At the r2SCAN level, CdAgTlS2 (space group P2/c) shows a ⟨d⟩ from the Tl site to its 6 NNs of 3.347 Å.